Relaxed structures from a DFT study of Co on Y's site in Y2O3 (Ia-3)

They can include metastable forms and reference structures, such as a clean host or a free molecule. Learned potentials proposed many of the starting structures, and made any amorphous part.

A periodic cell (CoO96Y63, charge -2, net moment 2 μB), relaxed in DD-r2SCAN (26.7% exact exchange):
160
Lattice="0 -10.5661 -10.5661 10.5661 0 10.5661 -10.5661 -10.5661 0" pbc="T T T"
O -1.612 -11.83 -9.408
O -4.131 -14.234 -9.292
O -6.554 -17.001 -8.956
Y -7.908 -18.498 -7.931
Y -4.937 -15.858 -7.924
Y -2.642 -13.207 -7.919
Y -0.347 -10.563 -7.919
O -6.551 -14.687 -6.884
O -4.012 -11.717 -6.884
O 1.271 -9.409 -6.898
O -6.427 -19.539 -6.565
O -1.151 -12.172 -6.554
O -4.122 -17.438 -6.55
O -8.962 -17.111 -6.444
O -3.679 -14.576 -6.437
O -1.593 -9.3 -6.437
Y -5.277 -13.202 -5.623
Y 0.003 -7.916 -5.617
Y -2.638 -16.197 -5.288
Y -7.926 -15.501 -5.283
Y -2.636 -10.91 -5.267
Y 2.661 -10.223 -5.302
Y -5.274 -18.492 -4.955
Y 0 -13.213 -4.936
O 1.624 -11.847 -4.152
O -3.681 -19.865 -4.114
O -6.872 -17.109 -4.136
O -1.598 -14.588 -4.123
O -3.678 -9.302 -4.148
O -1.157 -17.461 -4.011
O -6.439 -14.24 -4.018
O -4.108 -12.175 -4.022
O 1.202 -8.956 -4.048
O -1.153 -6.848 -4.037
O -4.013 -17.008 -3.676
O -9.3 -14.683 -3.686
O 1.265 -14.7 -3.674
O -1.247 -11.735 -3.697
O 4.03 -9.41 -3.689
Y -2.645 -18.49 -2.643
Y -0.351 -15.851 -2.639
Y -5.619 -15.833 -2.634
Y -7.915 -13.204 -2.634
Y -2.629 -13.18 -2.618
Y 2.636 -13.206 -2.641
Y 5.626 -10.563 -2.64
Y -4.908 -10.544 -2.6
Y 0.352 -10.541 -2.65
Y -2.647 -7.954 -2.585
Y 2.644 -7.92 -2.644
Y -0.348 -5.289 -2.641
O -1.11 -9.236 -1.828
O -1.27 -19.978 -1.6
O 1.259 -17.01 -1.599
O -4.006 -14.692 -1.6
O -6.555 -11.708 -1.595
O 4.021 -11.725 -1.603
O 1.278 -6.43 -1.62
O -4.266 -8.867 -1.365
O -1.151 -14.259 -1.263
O -9.416 -12.169 -1.268
O 1.164 -12.172 -1.269
O 6.44 -8.965 -1.261
O 4.142 -6.88 -1.269
O -1.16 -3.664 -1.267
O -1.607 -17.122 -1.153
O -6.879 -14.57 -1.162
O -3.672 -11.848 -1.18
O 1.656 -9.303 -1.159
O 3.676 -14.572 -1.147
O 6.886 -11.829 -1.147
O -1.61 -6.51 -1.148
Y -0.045 -7.966 -0.362
Y 0 -18.489 -0.344
Y -5.248 -13.157 -0.31
Y 5.28 -13.206 -0.342
Y 2.64 -16.191 0.007
Y -2.646 -15.507 0.006
Y -7.931 -10.92 0.005
Y 2.639 -10.914 -0.003
Y 7.923 -10.219 0.003
Y 2.642 -5.625 -0.007
Y -2.643 -4.929 0
Y -0.031 -13.172 0.346
Y -5.242 -7.952 0.331
Y -0.005 -2.641 0.347
Co -3.197 -10.722 0.397
Y 5.281 -7.924 0.35
O -6.886 -9.311 1.144
O 1.592 -4.009 1.149
O 1.592 -14.573 1.162
O -1.595 -11.829 1.161
O 3.69 -9.308 1.159
O 1.201 -6.85 1.249
O 6.893 -6.568 1.158
O -3.683 -6.527 1.152
O 1.151 -17.45 1.268
O -4.151 -14.3 1.265
O -6.52 -12.211 1.268
O 4.13 -12.17 1.273
O 9.409 -8.965 1.267
O -0.976 -8.811 1.406
O -1.284 -14.682 1.602
O 1.273 -11.713 1.603
O 6.552 -9.416 1.606
O 4.024 -6.451 1.602
O -1.27 -4.122 1.605
O 1.243 -1.158 1.607
O -4.018 -9.376 1.653
Y 0.333 -15.837 2.635
Y 2.633 -13.201 2.64
Y -2.698 -13.136 2.583
Y -5.593 -10.611 2.585
Y 4.936 -10.563 2.648
Y -0.377 -10.539 2.593
Y -2.604 -7.941 2.582
Y 2.62 -7.935 2.625
Y 0.344 -5.303 2.627
Y 7.926 -7.926 2.65
Y 5.625 -5.292 2.651
Y 2.622 -2.65 2.652
O -4.041 -11.722 3.745
O 1.271 -9.421 3.695
O -1.259 -6.422 3.699
O 9.299 -6.442 3.669
O 4.002 -4.143 3.689
O 1.154 -14.243 4.016
O -1.185 -12.169 4.018
O 4.129 -8.96 4.014
O 6.444 -6.898 4.016
O 1.141 -3.706 4.02
O 3.683 -11.832 4.13
O -1.62 -9.299 4.148
O 1.604 -6.563 4.122
O 6.867 -4.013 4.122
O 3.679 -1.284 4.117
Y -0.009 -7.937 4.928
Y 5.277 -2.65 4.948
Y -2.644 -10.912 5.282
Y 2.642 -10.216 5.285
Y 7.921 -5.62 5.285
Y 2.633 -4.953 5.287
Y -0.013 -13.198 5.617
Y 5.292 -7.93 5.642
O 1.597 -11.829 6.439
O 3.671 -6.557 6.449
O 8.957 -4 6.44
O 1.153 -8.959 6.558
O 4.118 -3.693 6.557
O 6.428 -1.608 6.572
O -1.27 -11.718 6.895
O 4.011 -9.414 6.881
O 6.537 -6.411 6.863
Y 0.345 -10.565 7.923
Y 2.655 -7.933 7.939
Y 4.936 -5.292 7.931
Y 7.923 -2.64 7.926
O 6.543 -4.119 8.968
O 4.098 -6.857 9.314
O 1.592 -9.302 9.415

A periodic cell (CoO96Y63, net moment 4 μB), relaxed in r2SCAN:
160
Lattice="0 -10.6089 -10.6089 10.6089 0 10.6089 -10.6089 -10.6089 0" pbc="T T T"
O -1.608 -11.892 -9.453
O -4.148 -14.304 -9.33
O -6.581 -17.071 -8.996
Y -7.958 -18.566 -7.956
Y -4.961 -15.909 -7.951
Y -2.654 -13.261 -7.956
Y -0.346 -10.614 -7.96
O -6.579 -14.734 -6.914
O -4.048 -11.745 -6.921
O 1.274 -9.452 -6.915
O -6.462 -19.608 -6.576
O -4.142 -17.518 -6.574
O -1.159 -12.219 -6.581
O -8.996 -17.185 -6.462
O -3.7 -14.631 -6.458
O -1.605 -9.334 -6.468
Y -5.309 -13.238 -5.657
Y 0.002 -7.956 -5.65
Y -2.643 -16.26 -5.305
Y -7.953 -15.563 -5.303
Y -2.657 -10.948 -5.312
Y 2.653 -10.262 -5.303
Y -5.304 -18.562 -4.954
Y 0.002 -13.271 -4.965
O -3.712 -9.322 -4.165
O -3.698 -19.941 -4.145
O -6.917 -17.183 -4.134
O -1.608 -14.638 -4.146
O 1.608 -11.886 -4.15
O -1.151 -17.521 -4.042
O -6.461 -14.298 -4.028
O -4.147 -12.21 -4.035
O 1.163 -8.995 -4.031
O -1.154 -6.914 -4.02
O -4.029 -17.068 -3.694
O -9.332 -14.761 -3.689
O 1.279 -14.765 -3.704
O -1.276 -11.768 -3.702
O 4.028 -9.443 -3.691
Y -2.654 -18.566 -2.651
Y -0.345 -15.917 -2.656
Y -7.958 -13.261 -2.651
Y -2.654 -13.259 -2.655
Y 2.651 -13.261 -2.651
Y -4.971 -10.602 -2.672
Y 0.344 -10.613 -2.658
Y -2.654 -7.957 -2.651
Y -5.652 -15.911 -2.643
Y 5.647 -10.606 -2.646
Y 2.652 -7.954 -2.645
Y -0.336 -5.312 -2.63
O -1.278 -20.063 -1.608
O 1.274 -17.08 -1.611
O -4.032 -14.751 -1.607
O -6.585 -11.761 -1.613
O 4.023 -11.758 -1.598
O -1.266 -9.447 -1.6
O 1.277 -6.469 -1.541
O -1.165 -14.308 -1.275
O -9.455 -12.225 -1.274
O 1.153 -12.215 -1.274
O -4.153 -8.999 -1.282
O 6.453 -9.001 -1.26
O 4.153 -6.92 -1.254
O -1.161 -3.704 -1.267
O -1.61 -17.19 -1.157
O 3.694 -14.636 -1.152
O -3.704 -11.877 -1.169
O 6.909 -11.885 -1.156
O 1.606 -9.341 -1.175
O -6.915 -14.653 -1.141
O -1.595 -6.592 -1.137
Y -0.003 -18.57 -0.349
Y -5.306 -13.261 -0.345
Y 5.3 -13.251 -0.337
Y 0.026 -7.988 -0.314
Y 2.649 -16.261 0.001
Y -2.662 -15.573 0.003
Y -7.963 -10.96 0
Y 2.635 -10.93 0.02
Y -2.661 -10.264 -0.003
Y 7.945 -10.263 0.003
Y -2.65 -4.965 0.01
Y 2.695 -5.705 0.054
Y -0.006 -13.263 0.343
Y -5.309 -7.957 0.348
Y 5.264 -7.972 0.396
Y 0.001 -2.675 0.355
O 1.611 -14.638 1.163
O -1.612 -11.88 1.155
O -6.92 -9.337 1.16
O 3.603 -9.288 1.224
O -3.703 -6.58 1.166
O 6.892 -6.581 1.164
O 1.614 -4.081 1.165
O 1.155 -17.524 1.274
O -4.158 -14.312 1.28
O -6.471 -12.221 1.274
O 4.145 -12.181 1.281
O -1.177 -8.994 1.273
O 9.443 -9.004 1.272
O 1.321 -7.097 1.389
O -1.278 -14.757 1.609
O 1.266 -11.78 1.606
O -4.037 -9.45 1.609
O 6.555 -9.449 1.622
O -1.259 -4.169 1.619
O 1.272 -1.18 1.611
O 4.001 -6.538 1.701
Y -0.328 -10.587 2.639
Y 7.96 -7.954 2.65
Y 0.347 -15.911 2.653
Y -2.654 -13.261 2.653
Y 2.647 -13.252 2.652
Y -5.654 -10.611 2.653
Y 4.896 -10.554 2.655
Y -2.658 -7.959 2.657
Co 2.65 -7.957 2.653
Y 0.406 -5.36 2.653
Y 5.63 -5.326 2.668
Y 2.654 -2.662 2.655
O 1.301 -9.376 3.605
O -4.029 -11.765 3.698
O -1.253 -6.464 3.685
O 9.339 -6.464 3.698
O 4.035 -4.134 3.7
O 3.981 -8.817 3.919
O 1.163 -14.302 4.033
O -1.149 -12.211 4.027
O 6.479 -6.92 4.034
O 1.157 -3.732 4.026
O 3.688 -11.833 4.141
O -1.59 -9.333 4.143
O 1.697 -6.625 4.083
O 3.69 -1.275 4.144
O 6.914 -4.034 4.152
Y 0.037 -7.941 4.911
Y 5.307 -2.651 4.964
Y -2.645 -10.949 5.303
Y 2.607 -10.209 5.252
Y 7.963 -5.649 5.31
Y 2.667 -4.984 5.287
Y 5.276 -7.926 5.621
Y -0.001 -13.261 5.651
O 1.608 -11.87 6.447
O 3.696 -6.573 6.482
O 9.006 -4.036 6.476
O 1.149 -8.994 6.561
O 4.148 -3.698 6.581
O 6.467 -1.606 6.582
O 4.025 -9.445 6.848
O -1.275 -11.772 6.914
O 6.568 -6.467 6.906
Y 0.344 -10.611 7.949
Y 2.65 -7.959 7.952
Y 4.958 -5.301 7.965
Y 7.956 -2.655 7.961
O 6.578 -4.145 9.009
O 4.139 -6.919 9.338
O 1.609 -9.34 9.441

A periodic cell (CoO96Y63, charge -1, net moment 3 μB), relaxed in r2SCAN:
160
Lattice="0 -10.6089 -10.6089 10.6089 0 10.6089 -10.6089 -10.6089 0" pbc="T T T"
O -1.606 -11.884 -9.441
O -4.145 -14.302 -9.335
O -6.579 -17.074 -8.998
Y -7.958 -18.571 -7.953
Y -4.956 -15.914 -7.959
Y -2.647 -13.257 -7.956
Y -0.32 -10.632 -7.952
O -6.58 -14.755 -6.917
O -4.037 -11.768 -6.911
O 1.266 -9.433 -6.907
O -6.473 -19.612 -6.58
O -4.146 -17.522 -6.581
O -1.177 -12.211 -6.571
O -9.003 -17.182 -6.463
O -3.7 -14.64 -6.464
O -1.613 -9.33 -6.456
Y -5.305 -13.261 -5.65
Y -0.003 -7.956 -5.646
Y -2.645 -16.258 -5.31
Y -7.958 -15.567 -5.304
Y -2.654 -10.95 -5.301
Y 2.647 -10.289 -5.327
Y -5.31 -18.574 -4.966
Y 0.022 -13.257 -4.985
O -1.605 -14.636 -4.153
O -3.697 -19.946 -4.149
O -6.914 -17.19 -4.15
O 1.602 -11.876 -4.128
O -3.702 -9.331 -4.139
O -1.156 -17.522 -4.033
O -6.464 -14.307 -4.036
O -4.151 -12.218 -4.028
O 1.151 -8.996 -4.025
O -1.166 -6.907 -4.027
O -4.028 -17.078 -3.701
O -9.336 -14.754 -3.699
O 1.275 -14.745 -3.699
O -1.28 -11.76 -3.692
O 4.026 -9.457 -3.7
Y -2.65 -18.569 -2.655
Y -5.646 -15.916 -2.653
Y -0.339 -15.908 -2.661
Y -2.653 -13.261 -2.652
Y 2.648 -13.26 -2.658
Y 0.341 -10.606 -2.651
Y 5.649 -10.615 -2.66
Y 2.652 -7.957 -2.652
Y -7.954 -13.262 -2.646
Y -4.967 -10.614 -2.643
Y -2.656 -7.954 -2.649
Y -0.345 -5.298 -2.644
O -1.272 -20.063 -1.608
O 1.276 -17.072 -1.608
O -4.026 -14.762 -1.612
O -6.58 -11.777 -1.606
O 4.03 -11.768 -1.605
O -1.278 -9.444 -1.603
O 1.277 -6.456 -1.604
O -1.155 -14.304 -1.276
O -9.449 -12.231 -1.267
O 1.158 -12.216 -1.268
O -4.15 -9.001 -1.271
O 6.469 -9.006 -1.277
O 4.153 -6.917 -1.279
O -1.153 -3.693 -1.264
O -1.603 -17.191 -1.165
O -6.907 -14.646 -1.176
O 3.693 -14.639 -1.161
O -3.701 -11.886 -1.152
O 6.912 -11.885 -1.159
O 1.609 -9.333 -1.154
O -1.609 -6.576 -1.155
Y 0.006 -18.574 -0.345
Y -5.328 -13.266 -0.319
Y 5.305 -13.264 -0.348
Y 0.004 -7.948 -0.338
Y 2.654 -16.262 -0.001
Y -2.652 -15.572 -0.003
Y 2.652 -10.955 0
Y -2.661 -10.264 0.006
Y 7.965 -10.27 0.005
Y 2.656 -5.624 0.023
Y -2.64 -4.95 0.005
Y -7.967 -11.007 0.056
Y -0.001 -13.261 0.346
Y 5.307 -7.957 0.341
Y -5.31 -7.969 0.355
Y 0.055 -2.662 0.399
O 1.612 -14.639 1.159
O -1.606 -11.883 1.159
O -6.927 -9.341 1.161
O 3.697 -9.341 1.159
O -3.696 -6.578 1.158
O 6.916 -6.584 1.151
O 1.646 -4.021 1.183
O 1.159 -17.519 1.274
O -4.129 -14.311 1.267
O -6.488 -12.255 1.284
O 4.145 -12.221 1.275
O -1.159 -9.001 1.276
O 9.457 -9.004 1.278
O 1.168 -6.91 1.275
O -1.269 -14.754 1.607
O 1.274 -11.767 1.613
O -4.041 -9.457 1.612
O 6.58 -9.455 1.609
O 4.037 -6.481 1.602
O -1.268 -4.144 1.622
O 1.283 -1.183 1.647
Y -5.703 -10.664 2.642
Y 2.652 -7.951 2.649
Y 5.624 -5.281 2.648
Y 0.345 -15.914 2.652
Y -2.659 -13.265 2.652
Y 2.652 -13.261 2.652
Y -0.349 -10.608 2.655
Y 4.958 -10.608 2.653
Y -2.653 -7.957 2.652
Y 7.956 -7.957 2.652
Y 0.398 -5.249 2.662
Co 2.651 -2.652 2.653
O -4.037 -11.77 3.683
O 1.273 -9.448 3.694
O -1.265 -6.457 3.693
O 9.332 -6.459 3.695
O 4.02 -4.122 3.658
O 1.158 -14.301 4.03
O -1.161 -12.22 4.031
O 4.145 -9.004 4.031
O 6.456 -6.909 4.027
O 1.182 -3.658 4.021
O 3.691 -11.884 4.146
O -1.609 -9.335 4.147
O 1.622 -6.572 4.144
O 6.91 -4.029 4.137
O 3.657 -1.284 4.122
Y 0.004 -7.944 4.95
Y 5.248 -2.642 4.906
Y 2.662 -4.906 5.249
Y -2.666 -10.964 5.3
Y 2.649 -10.26 5.306
Y 7.947 -5.643 5.3
Y 5.298 -7.949 5.649
Y -0.002 -13.258 5.653
O 1.61 -11.883 6.465
O 3.692 -6.569 6.457
O 9 -4.028 6.463
O 1.157 -9 6.579
O 4.143 -3.682 6.572
O 6.456 -1.611 6.569
O -1.275 -11.767 6.913
O 4.028 -9.45 6.913
O 6.575 -6.459 6.913
Y 4.949 -5.3 7.944
Y 0.354 -10.614 7.969
Y 2.652 -7.957 7.957
Y 7.956 -2.652 7.957
O 6.578 -4.146 9.001
O 4.146 -6.913 9.335
O 1.611 -9.344 9.457

A periodic cell (CoO96Y63, charge -2, net moment 2 μB), relaxed in r2SCAN:
160
Lattice="0 -10.6089 -10.6089 10.6089 0 10.6089 -10.6089 -10.6089 0" pbc="T T T"
O -1.618 -11.881 -9.447
O -4.15 -14.292 -9.327
O -6.582 -17.069 -8.992
Y -7.942 -18.571 -7.962
Y -4.958 -15.922 -7.956
Y -2.653 -13.261 -7.95
Y -0.347 -10.606 -7.951
O -6.579 -14.747 -6.912
O -4.026 -11.763 -6.909
O 1.278 -9.449 -6.926
O -6.452 -19.617 -6.593
O -4.14 -17.509 -6.579
O -1.153 -12.222 -6.582
O -8.999 -17.182 -6.468
O -3.694 -14.633 -6.459
O -1.6 -9.336 -6.46
Y -5.298 -13.254 -5.642
Y 0.003 -7.947 -5.639
Y -2.648 -16.263 -5.309
Y -7.958 -15.564 -5.305
Y -2.646 -10.954 -5.286
Y 2.67 -10.265 -5.321
Y -5.295 -18.566 -4.976
Y 0 -13.268 -4.956
O -6.9 -17.181 -4.156
O 1.631 -11.898 -4.172
O -3.691 -9.338 -4.164
O -3.696 -19.944 -4.134
O -1.604 -14.646 -4.14
O 1.205 -8.991 -4.063
O -1.154 -6.872 -4.052
O -1.16 -17.533 -4.025
O -6.463 -14.298 -4.033
O -4.127 -12.224 -4.027
O -4.027 -17.076 -3.691
O 1.273 -14.763 -3.689
O -9.335 -14.744 -3.702
O -1.254 -11.782 -3.71
O 4.044 -9.45 -3.704
Y -2.655 -18.566 -2.654
Y -0.351 -15.917 -2.65
Y 2.646 -13.26 -2.652
Y 0.353 -10.583 -2.66
Y 5.648 -10.606 -2.651
Y 2.655 -7.952 -2.655
Y -0.347 -5.308 -2.653
Y -5.642 -15.899 -2.646
Y -7.947 -13.257 -2.647
Y -2.637 -13.234 -2.624
Y -4.924 -10.585 -2.601
Y -2.654 -7.981 -2.597
O -1.113 -9.27 -1.841
O -1.276 -20.062 -1.606
O 1.267 -17.079 -1.605
O -4.022 -14.755 -1.608
O -6.58 -11.757 -1.603
O 4.035 -11.771 -1.61
O 1.286 -6.453 -1.628
O -4.285 -8.887 -1.379
O -1.153 -14.319 -1.27
O -9.453 -12.219 -1.275
O 1.165 -12.222 -1.277
O 6.464 -9.002 -1.268
O 4.162 -6.909 -1.277
O -1.163 -3.677 -1.274
O -1.613 -17.195 -1.155
O -6.907 -14.628 -1.166
O -3.672 -11.903 -1.159
O 6.913 -11.88 -1.15
O 1.664 -9.338 -1.162
O -1.615 -6.535 -1.151
O 3.692 -14.629 -1.149
Y -0.045 -7.997 -0.366
Y 0 -18.565 -0.345
Y 5.301 -13.26 -0.343
Y -5.273 -13.216 -0.316
Y 2.651 -16.256 0.007
Y -2.656 -15.57 0.006
Y -7.959 -10.964 0.005
Y 2.648 -10.958 -0.004
Y 7.955 -10.262 0.003
Y 2.653 -5.647 -0.006
Y -2.654 -4.95 0
Y -0.037 -13.223 0.345
Y -5.263 -7.988 0.332
Y -0.004 -2.651 0.348
Co -3.262 -10.749 0.388
Y 5.302 -7.957 0.351
O -6.915 -9.346 1.149
O 1.598 -14.629 1.164
O -1.617 -11.88 1.156
O 3.705 -9.344 1.162
O -3.7 -6.56 1.154
O 6.921 -6.594 1.161
O 1.6 -4.022 1.151
O 1.154 -17.521 1.275
O -4.169 -14.349 1.272
O -6.535 -12.261 1.278
O 4.147 -12.219 1.28
O 9.45 -9.002 1.274
O 1.207 -6.875 1.254
O -0.967 -8.831 1.418
O -1.291 -14.746 1.609
O 1.275 -11.757 1.607
O 6.581 -9.456 1.613
O 4.04 -6.476 1.609
O -1.277 -4.141 1.611
O 1.254 -1.16 1.614
O -4.023 -9.434 1.663
Y 0.334 -15.9 2.645
Y 2.641 -13.254 2.65
Y -2.702 -13.19 2.594
Y -5.624 -10.649 2.602
Y -0.387 -10.581 2.594
Y -2.612 -7.974 2.592
Y 2.629 -7.969 2.634
Y 0.346 -5.326 2.638
Y 4.957 -10.606 2.66
Y 7.958 -7.958 2.661
Y 5.648 -5.313 2.661
Y 2.633 -2.661 2.663
O 1.276 -9.464 3.709
O 9.335 -6.466 3.682
O -1.266 -6.447 3.714
O 4.016 -4.162 3.703
O -4.057 -11.771 3.75
O 1.156 -14.3 4.03
O -1.189 -12.219 4.031
O 4.147 -8.996 4.029
O 6.468 -6.927 4.029
O 1.145 -3.721 4.035
O 3.698 -11.882 4.149
O 1.61 -6.593 4.141
O 6.895 -4.029 4.141
O 3.693 -1.29 4.137
O -1.629 -9.336 4.165
Y -0.009 -7.973 4.947
Y 5.299 -2.663 4.967
Y -2.657 -10.957 5.3
Y 2.653 -10.259 5.307
Y 7.954 -5.641 5.306
Y 2.644 -4.975 5.308
Y -0.013 -13.249 5.638
Y 5.315 -7.964 5.665
O 1.604 -11.879 6.464
O 3.686 -6.588 6.474
O 8.994 -4.012 6.464
O 1.157 -8.996 6.587
O 4.137 -3.709 6.585
O 6.451 -1.615 6.598
O -1.277 -11.762 6.922
O 4.029 -9.458 6.913
O 6.566 -6.433 6.887
Y 0.347 -10.608 7.955
Y 2.668 -7.967 7.972
Y 4.957 -5.314 7.963
Y 7.954 -2.65 7.958
O 6.572 -4.138 9.004
O 4.117 -6.886 9.353
O 1.6 -9.339 9.456
